reaction MoCpCl* → MoCl* + (Cp)* on Mo(110)
functional: harmonic transition-state theory on optB88-vdW//rev-vdW-DF2
remark: the same calculation in rev-vdW-DF2 missed its lab check on barriers; an adsorbate's ring lies on the surface, and has nearly left its metal
log10(k_f/s⁻¹) at 200 °C: 8.4
log10(k_f/s⁻¹) at 300 °C: 9.2
log10(k_f/s⁻¹) at 400 °C: 9.7

SiH3CH3* ⟶ CH3* + SiH3* on Ni/Si-terminated NiSi(111) with an acetylacetonate areal density of 1.9 per nm², 1.54 nm² cell, acac: acetylacetonate
functional: harmonic transition-state theory on r2SCAN+rVV10//rev-vdW-DF2
remark: the same calculation in rev-vdW-DF2 missed its lab check on clean surfaces' barriers; only an estimate, as no saddle converged
log10(k_f/s⁻¹) at 200 °C: -4.4
log10(k_f/s⁻¹) at 300 °C: -1.8
log10(k_f/s⁻¹) at 400 °C: 0.1
log10 k_b (s⁻¹ per site, unit coverages) at 300 °C: -10.4
log10 γ (reaction probability per gas-phase collision with the surface, no blocking by the layer, 300 °C): -13.6

*Pt(CH2CHCH2)2 + *O → *Pt(CH2CHCH2)(CH2CCH2) + *OH on Pt(111)
functional: harmonic transition-state theory on r2SCAN+rVV10//rev-vdW-DF2
remark: the same calculation in rev-vdW-DF2 missed its lab check on barriers
log10(k_f/s⁻¹) at 200 °C, per site at unit coverages: 0.4
log10(k_f/s⁻¹) at 300 °C, per site at unit coverages: 2.8
log10(k_f/s⁻¹) at 400 °C, per site at unit coverages: 4.4
log10 k_b (s⁻¹ per site, unit coverages) at 300 °C: 2.4

the reaction SiH3N(CH3)2* → SiH2N(CH3)2* + H* on Si-terminated TaSi2(10-12) precovered with 15.7 F per nm², 1.53 nm² cell
functional: harmonic transition-state theory on rev-vdW-DF2
remark: this method missed its lab check on clean surfaces' barriers; the surface itself rearranges; the layer rearranges into a lower form than its reference; it may split as it lands; the layer has a lower arrangement that the search missed; the barrier may be too high, as the path starts above the reactants' lowest state; counts from the reactant's rearranged layer; the top may be too high, as its layer is in a higher form than the reactant's; the search may have missed a lower arrangement of the layer; may include a further rebuilding of the surface; may be too fast, as any rise to the separated fragments isn't counted
log10(k_f/s⁻¹) at 200 °C: 3.5
log10(k_f/s⁻¹) at 300 °C: 5.1
log10(k_f/s⁻¹) at 400 °C: 6.2

elementary step SiH2* → SiH* + H* at the Si/Ti-terminated (0001) surface of Ti5Si3
functional: harmonic transition-state theory on r2SCAN+rVV10//rev-vdW-DF2
remark: the same calculation in rev-vdW-DF2 missed its lab check on barriers; run without spin, with rev-vdW-DF2's change with spin added; the program warned about an electronic state; the barrier may be too low, as DFT didn't follow the whole path
log10(k_f/s⁻¹) at 200 °C: 10.1
log10(k_f/s⁻¹) at 300 °C: 10.7
log10(k_f/s⁻¹) at 400 °C: 11.1
log10 k_b (s⁻¹ per site, unit coverages) at 300 °C: 2.6

the reaction SiCH3* + H* → CH4* + Si* on Co/Si-terminated CoSi2(110)
functional: harmonic transition-state theory on optB88-vdW//rev-vdW-DF2
remark: the same calculation in rev-vdW-DF2 missed its lab check on barriers
log10(k_f/s⁻¹) at 200 °C, per site at unit coverages: -9.6
log10(k_f/s⁻¹) at 300 °C, per site at unit coverages: -5.6
log10(k_f/s⁻¹) at 400 °C, per site at unit coverages: -2.8
log10 k_b (s⁻¹ per site, unit coverages) at 300 °C: -3.7

bond cleavage in H2O* yielding OH* and H* on the (211) facet of Rh after preadsorption of 1.7 C5H4Et per nm², slab cell with a surface area of 1.78 nm²
functional: harmonic transition-state theory on rev-vdW-DF2
remark: this method missed its lab check on clean surfaces' barriers
log10(k_f/s⁻¹) at 200 °C: 6.9
log10(k_f/s⁻¹) at 300 °C: 7.9
log10(k_f/s⁻¹) at 400 °C: 8.6
log10 k_b (s⁻¹ per site, unit coverages) at 300 °C: 3.8

dissociation of adsorbed MoCl5 into MoCl4* and Cl* on Si-terminated MoSi2(112) (tetragonal phase) bearing 6.5 CH3 per nm², slab cell with a surface area of 1.24 nm²
functional: harmonic transition-state theory on rev-vdW-DF2
remark: this method missed its lab check on clean surfaces' barriers; the surface itself rearranges; includes a transfer of charge that depends on the cell, and is probably overstated; it may split as it lands; the layer has a lower arrangement that the search missed; may include a further rebuilding of the surface; may be too fast, as any rise to the separated fragments isn't counted
log10(k_f/s⁻¹) at 200 °C: 6.4
log10(k_f/s⁻¹) at 300 °C: 7.5
log10(k_f/s⁻¹) at 400 °C: 8.3

the reaction CH3CH(CH3)CH3* → CH3CH(CH2)CH3* + H* on Al/Cu-terminated η2-CuAl(001) (axes b < c < a)
functional: harmonic transition-state theory on optB88-vdW//rev-vdW-DF2
remark: the same calculation in rev-vdW-DF2 missed its lab check on barriers
log10(k_f/s⁻¹) at 200 °C: -2.1
log10(k_f/s⁻¹) at 300 °C: 0.3
log10(k_f/s⁻¹) at 400 °C: 2.1
log10 k_b (s⁻¹ per site, unit coverages) at 300 °C: -0.7
log10 of the reaction probability per gas-surface collision at 300 °C: -10.9

the reaction Ru(C6H6)(chd)* → Ru(cyclo[CH2CHCHCHCHCH])(C6H6)* + H* on Ru(10-15) precovered with 5.9 O per nm², 1.69 nm² cell, chd: 1,3-cyclohexadiene
functional: harmonic transition-state theory on RPBE//rev-vdW-DF2
remark: the layer rearranges into a higher form than its reference, and a lower one may exist; an adsorbate's ring lies on the surface, and has nearly left its metal; the barrier may be far too high, as the path may not begin at the reactant's lowest pose; the search may have missed a lower arrangement of the layer; the barrier may be too low, as DFT didn't follow the whole path; may be too fast, as any rise to the separated fragments isn't counted
log10(k_f/s⁻¹) at 200 °C: 10.6
log10(k_f/s⁻¹) at 300 °C: 11.2
log10(k_f/s⁻¹) at 400 °C: 11.6

the reaction Hf(CH3)* → Hf(CH2)* + H* on Hf/N-terminated HfN(100)
functional: harmonic transition-state theory on optB88-vdW//rev-vdW-DF2
remark: the same calculation in rev-vdW-DF2 missed its lab check on barriers; the barrier may be too low, as DFT didn't follow the whole path
log10(k_f/s⁻¹) at 200 °C: 7.5
log10(k_f/s⁻¹) at 300 °C: 8.4
log10(k_f/s⁻¹) at 400 °C: 9.0
log10 k_b (s⁻¹ per site, unit coverages) at 300 °C: 4.8

SiH2Cl2(ads) → SiH2Cl(ads) + Cl(ads) on tetragonal WSi2(112) (Si termination, Cl precoverage 8.0 nm⁻²), slab cell with a surface area of 1.24 nm²
functional: harmonic transition-state theory on r2SCAN+rVV10//rev-vdW-DF2
remark: the same calculation in rev-vdW-DF2 missed its lab check on clean surfaces' barriers; the surface itself rearranges; the layer rearranges into a lower form than its reference; the layer has a lower arrangement that the search missed; the barrier may be too high, as the path starts above the reactants' lowest state; counts from the reactant's rearranged layer; the top may be too high, as its layer is in a higher form than the reactant's; may include a further rebuilding of the surface
log10(k_f/s⁻¹) at 200 °C: -13.2
log10(k_f/s⁻¹) at 300 °C: -8.8
log10(k_f/s⁻¹) at 400 °C: -5.7

the reaction CCHCHCHC* → CCHCHCC* + H* on Al/Co-terminated CoAl(110) precovered with 13.2 Al per nm², 0.91 nm² cell
functional: harmonic transition-state theory on r2SCAN+rVV10//rev-vdW-DF2
remark: the same calculation in rev-vdW-DF2 missed its lab check on clean surfaces' barriers; the surface itself rearranges; the slab's lower magnetic state isn't used
log10(k_f/s⁻¹) at 200 °C: -0.1
log10(k_f/s⁻¹) at 300 °C: 2.3
log10(k_f/s⁻¹) at 400 °C: 3.9
log10 k_b (s⁻¹ per site, unit coverages) at 300 °C: 2.7

reaction Ni(dmap)2* → Ni(CH3N(CH3)CH2C(CH3)O)(dmap)* + H* on Al/Ni-terminated NiAl(110) precovered with 1.2 dmap per nm², 1.64 nm² cell, dmap: 1-dimethylamino-2-propoxide
functional: harmonic transition-state theory on r2SCAN+rVV10//rev-vdW-DF2
remark: the same calculation in rev-vdW-DF2 missed its lab check on clean surfaces' barriers; the layer has a lower arrangement that the search missed; the search may have missed a lower arrangement of the layer; may be too fast, as any rise to the separated fragments isn't counted
log10(k_f/s⁻¹) at 200 °C: 1.4
log10(k_f/s⁻¹) at 300 °C: 3.6
log10(k_f/s⁻¹) at 400 °C: 5.1

the reaction Ir(acac)(CO)2* → Ir(acac)(CO)* + CO* on Ir(111) precovered with 5.6 CO per nm², 1.61 nm² cell, acac: acetylacetonate
functional: harmonic transition-state theory on rev-vdW-DF2
remark: this method missed its lab check on clean surfaces' barriers; may be too fast, as any rise to the separated fragments isn't counted
log10(k_f/s⁻¹) at 200 °C: 7.4
log10(k_f/s⁻¹) at 300 °C: 8.5
log10(k_f/s⁻¹) at 400 °C: 9.3
log10 γ (reaction probability per gas-phase collision with the surface, no blocking by the layer, 300 °C): 0.0

Si3H8_ad + Cl_ad → SiH3SiH2SiH2_ad + HCl_ad on HfSi(210) (Si-terminated, b < c < a)
functional: harmonic transition-state theory on r2SCAN+rVV10//rev-vdW-DF2
remark: the same calculation in rev-vdW-DF2 missed its lab check on barriers; an adsorbate has partly split; a reactant or product has no intact minimum
log10(k_f/s⁻¹) at 200 °C, per site at unit coverages: -8.3
log10(k_f/s⁻¹) at 300 °C, per site at unit coverages: -4.4
log10(k_f/s⁻¹) at 400 °C, per site at unit coverages: -1.7

Nb(CH3)3Cl2* → Nb(CH2)(CH3)2Cl2* + H* over Si-terminated NbSi2(10-12) in the presence of 3.3 N(CH3)2 per nm², slab cell with a surface area of 1.53 nm²
functional: harmonic transition-state theory on rev-vdW-DF2
remark: this method missed its lab check on clean surfaces' barriers; the layer rearranges into a higher form than its reference, and a lower one may exist; the search may have missed a lower arrangement of the layer; may be too fast, as any rise to the separated fragments isn't counted
log10(k_f/s⁻¹) at 200 °C: 9.3
log10(k_f/s⁻¹) at 300 °C: 10.0
log10(k_f/s⁻¹) at 400 °C: 10.5
log10 γ (reaction probability per gas-phase collision with the surface, no blocking by the layer, 300 °C): -4.9

reaction NH3* + O* → NH2* + OH* on Al-terminated Ni2Al3(10-11)
functional: harmonic transition-state theory on RPBE//rev-vdW-DF2
log10(k_f/s⁻¹) at 200 °C, per site at unit coverages: 9.2
log10(k_f/s⁻¹) at 300 °C, per site at unit coverages: 9.6
log10(k_f/s⁻¹) at 400 °C, per site at unit coverages: 10.0
log10 k_b (s⁻¹ per site, unit coverages) at 300 °C: 7.8

the reaction RuO* → Ru* + O* on Al/Ru-terminated RuAl(110)
functional: harmonic transition-state theory on rev-vdW-DF2
remark: this method missed its lab check on barriers
log10(k_f/s⁻¹) at 200 °C: 9.7
log10(k_f/s⁻¹) at 300 °C: 10.1
log10(k_f/s⁻¹) at 400 °C: 10.4
log10 k_b (s⁻¹ per site, unit coverages) at 300 °C: 6.2

reaction C6H6* → cyclo[CCHCHCHCHCH]* + H* on Si-terminated Mo3Si(110) precovered with 17.7 Si per nm², slab cell with a surface area of 1.35 nm²
functional: harmonic transition-state theory on optB88-vdW//rev-vdW-DF2
remark: the same calculation in rev-vdW-DF2 missed its lab check on clean surfaces' barriers; the search may have missed a lower arrangement of the layer
log10(k_f/s⁻¹) at 200 °C: 0.9
log10(k_f/s⁻¹) at 300 °C: 2.9
log10(k_f/s⁻¹) at 400 °C: 4.2
log10 of the reaction probability per gas-surface collision at 300 °C: -6.2

CH3CH(CH3)CH3* → CH3CH(CH2)CH3* + H*, Al/Cu-terminated θ-CuAl2(101)
functional: harmonic transition-state theory on optB88-vdW//rev-vdW-DF2
remark: the same calculation in rev-vdW-DF2 missed its lab check on barriers
log10(k_f/s⁻¹) at 200 °C: -4.4
log10(k_f/s⁻¹) at 300 °C: -1.5
log10(k_f/s⁻¹) at 400 °C: 0.5
log10 k_b (s⁻¹ per site, unit coverages) at 300 °C: 0.6
log10 of the reaction probability per gas-surface collision at 300 °C: -13.1

CH3NC* → CH2NC* + H* on δ-Ni2Si(100) (b < a < c), Ni-terminated, 15.3 Si nm⁻² precoverage, slab cell with a surface area of 1.05 nm²
functional: harmonic transition-state theory on optB88-vdW//rev-vdW-DF2
remark: the same calculation in rev-vdW-DF2 missed its lab check on clean surfaces' barriers; the barrier may be too high, as the path starts above the reactants' lowest state; the surface itself rearranges
log10(k_f/s⁻¹) at 200 °C: 3.1
log10(k_f/s⁻¹) at 300 °C: 4.9
log10(k_f/s⁻¹) at 400 °C: 6.1
log10 k_b (s⁻¹ per site, unit coverages) at 300 °C: 4.6

reaction Ir(cyclo[CCHCHCHCH])(C2H4)2* → Ir(C2H4)2* + cyclo[CCHCHCHCH]* on Si-terminated IrSi(011) (axes b < a < c)
functional: harmonic transition-state theory on rev-vdW-DF2
remark: this method missed its lab check on barriers; an adsorbate's ring lies on the surface, and has nearly left its metal
log10(k_f/s⁻¹) at 200 °C: 3.1
log10(k_f/s⁻¹) at 300 °C: 4.9
log10(k_f/s⁻¹) at 400 °C: 6.1

bond-breaking step C2H5* → CH3* + CH2* on C54-TiSi2(131) (a < b < c) terminated in Si/Ti
functional: harmonic transition-state theory on optB88-vdW//rev-vdW-DF2
remark: the same calculation in rev-vdW-DF2 missed its lab check on barriers
log10(k_f/s⁻¹) at 200 °C: 2.9
log10(k_f/s⁻¹) at 300 °C: 4.8
log10(k_f/s⁻¹) at 400 °C: 6.2
log10 k_b (s⁻¹ per site, unit coverages) at 300 °C: 2.6